[B2GP-PLYP-D3(BJ)//ωB97X-D3(BJ)] gas-phase dissociative electron attachment e⁻ + Cu(acac)(C2H4) → Cu(acac)⁻ + C2H4, acac: acetylacetonato (remark: not checked against measurements): thermodynamic energy threshold E_thr at 0 K = 1.44 eV
[transition-state theory on r2SCAN+rVV10] otherwise H-covered Si(001)-2×1, with one As atom just under the site, reaction Si2H6(g) → SiH3* + SiH3* (dissociative adsorption) at the two atoms of one dimer (bare Si and bare Si), 2.36 nm² cell (remark: this method missed its lab check on barriers; a lower path may exist): decadic logarithm of the rate per available site in 1/s, from the gas phase over the barrier, at 1 Torr and 400 °C = -4.4, decadic logarithm of the rate per available site in 1/s, from the gas phase over the barrier, at 1 Torr and 600 °C = -2.8, decadic logarithm of the rate per available site in 1/s, from the gas phase over the barrier, at 1 Torr and 800 °C = -1.7, decadic logarithm of the rate per available site in 1/s, from the gas phase over the barrier, at 1 Torr and 1000 °C = -0.9, log10 of the rate constant in s⁻¹ from the adsorbed state at 400 °C = 3.3, log10 of the rate constant in s⁻¹ from the adsorbed state at 600 °C = 5.4
[HSE06 on r2SCAN+rVV10 geometries] Y-substituted wurtzite AlN (16.7% cation-site substitution), (0001) film, equibiaxial strain -1%, one SQS realization (Al40Y8N48), lowest unconstrained path found for polarization switching in 48 f.u. (remark: not checked against measurements): transition-state energy for polarization switching, relative to the initial polar state = 60.3 meV per formula unit
[ωB97M-V//ωB97X-D3(BJ)] gaseous InH2Et, name: ethyldihydridoindium (remark: not checked against measurements): ionisation energy (vertical) = 9.26 eV, IP_ad = 8.20 eV, vertical electron affinity (VEA) = 0.06 eV, electron affinity (adiabatic) = 0.42 eV, VDE of the anion = 1.08 eV